When Si$_{3}$CGe$_{2}$ in P3m1 (+2.25% biaxial strain in the (0001) plane, other dimensions held) is calculated with GGA-PBEsol, the strain energy is 10.08 meV/atom and the mean biaxial stress (tension positive) is 4.209 GPa.
When ordered Sn$_{0.75}$Ge$_{0.25}$ in P$\bar{4}$m2 (-2.4% biaxial strain in the (001) plane, other dimensions held) is calculated with PET-OMAD-S (machine-learned potential), the strain energy is 11.31 meV/atom and the mean biaxial stress (tension positive) is -2.543 GPa.
When Bi5Sb3 in R3m (+1.6% uniaxial strain along [11-20]) is calculated with r²SCAN, the strain energy is 1.422 meV/atom and the uniaxial stress (tension positive) is 0.872 GPa.
We ran GGA-PBEsol on Ti$_{2}$ZrBa$_{3}$O$_{9}$ in P4mm (+0.75% biaxial strain in the (001) plane) and found that its strain energy is 1.137 meV/atom and its mean biaxial stress (tension positive) is 2.066 GPa.
We ran SevenNet-0 (machine-learned potential) on cubic TiBaO$_{3}$ (-4.5% biaxial strain in the (110) plane, other dimensions held) and found that its strain energy is 72.79 meV/atom and its mean biaxial stress (tension positive) is -22.08 GPa.
When Al$_{3}$P$_{2}$As in Pmm2 (+3.6% shear strain between [001] and [100]) is calculated with PET-MAD-S 1.6 (machine-learned potential), the strain energy is 5.187 meV/atom and the shear stress σ$_{s}$ is 2.151 GPa.
When Cd$_{2}$Mg in C2/m (+2% biaxial strain in the (001) plane) is calculated with MACE-MPA-0 (machine-learned potential), the strain energy is 2.774 meV/atom and the mean biaxial stress (tension positive) is 0.976 GPa.
When Mn2Ni4ZnGe in C2/m (-2.4% uniaxial strain along [001]) is calculated with MACE-MPA-0 (machine-learned potential), the strain energy is 1.875 meV/atom and the uniaxial stress (tension positive) is -2.037 GPa.
We ran GGA-PBEsol on V$_{2}$BiYO$_{8}$ in I$\bar{4}$m2 (+3% biaxial strain in the (110) plane, other dimensions held) (remark: doubtful) and found that its strain energy is 21.27 meV/atom.
We ran PBE+D3(BJ) on ordered Hf$_{0.75}$Zr$_{0.25}$S$_{2}$ in C2/m (+3% biaxial strain in the (100) plane) (remark: doubtful) and found that its strain energy is 18.82 meV/atom.
When AsI$_{3}$ in R$\bar{3}$ (+1.6% uniaxial strain along [1-100]) is calculated with r2SCAN+D3(BJ), the strain energy is 0.595 meV/atom and the uniaxial stress (tension positive) is 0.316 GPa.
We ran optB86b-vdW on a 2D slab of WTe$_{2}$ (-1% biaxial strain in its plane) and found that its strain energy is 2.603 meV/atom and its mean in-plane 2D stress (positive = tensile) is -1.153 N/m.
When wurtzite ZnS (+2.25% uniaxial strain along [0001]) is calculated with Stillinger-Weber (force field), the strain energy is 1.943 meV/atom and the uniaxial stress (tension positive) is 1.417 GPa.
When Mg2In2O5 in P63/mmc (+2% biaxial strain in the (11-20) plane, other dimensions held) is calculated with PET-MAD-S 1.6 (machine-learned potential), the strain energy is 9.198 meV/atom and the mean biaxial stress (tension positive) is 5.456 GPa.
When YSc2AlN4 in C2/m (+1% biaxial strain in the (100) plane) is calculated with PET-OMat-S (machine-learned potential), the strain energy is 2.901 meV/atom and the mean biaxial stress (tension positive) is 3.902 GPa.
We ran LDA on HfSSe in P3m1 (-4.5% uniaxial strain along [0001], other dimensions held) and found that its strain energy is 10.28 meV/atom and its uniaxial stress (tension positive) is -3.287 GPa.
When CuPt-ordered Ga$_{0.5}$Al$_{0.5}$As in R3m (+2.4% biaxial strain in the (0001) plane) is calculated with GGA-PBE, the strain energy is 11.76 meV/atom and the mean biaxial stress (tension positive) is 3.252 GPa.
When MoCrC2 in P63/mmc (+1% biaxial strain in the (0001) plane) is calculated with PET-OMat-S (machine-learned potential), the strain energy is 3.525 meV/atom and the mean biaxial stress (tension positive) is 5.808 GPa.
When ordered Cd$_{0.75}$Hg$_{0.25}$Te in Cm (+2% biaxial strain in the (100) plane) is calculated with MACE-MPA-0 (machine-learned potential), the strain energy is 5.804 meV/atom and the mean biaxial stress (tension positive) is 1.248 GPa.
When PtGe$_{2}$ in Pnnm (-2% biaxial strain in the (001) plane) is calculated with PET-MAD-S 1.6 (machine-learned potential), the strain energy is 5.086 meV/atom and the mean biaxial stress (tension positive) is -2.001 GPa.
We ran PET-OMat-S (machine-learned potential) on CrWB2 in Amm2 (+1.2% biaxial strain in the (100) plane) and found that its strain energy is 4.403 meV/atom and its mean biaxial stress (tension positive) is 6.223 GPa.
When SnSSe in P3m1 (+2.4% uniaxial strain along [1-100]) is calculated with PBE+D3(BJ), the strain energy is 4.077 meV/atom and the uniaxial stress (tension positive) is 2.268 GPa.
We ran MACE-MPA-0 (machine-learned potential) on TaPb$_{2}$LaO$_{6}$ in C2/m (-1.5% biaxial strain in the (001) plane) and found that its strain energy is 3.241 meV/atom and its mean biaxial stress (tension positive) is -2.245 GPa.
When Al$_{4}$CdO$_{7}$ in C2/c (+2.4% uniaxial strain along [100], other dimensions held) is calculated with GGA-PBEsol, the strain energy is 3.733 meV/atom and the uniaxial stress (tension positive) is 4.392 GPa.